formula  symmetry  case  theory  theoretical VBM–CBM gap [eV]
Ga8Se5S3  P3m1  -  r2SCAN+D3(BJ)  1.3
zinc-blende HfC  -  uniaxial strain ε = +1.5% along [001]  HSE06@PBE  1.0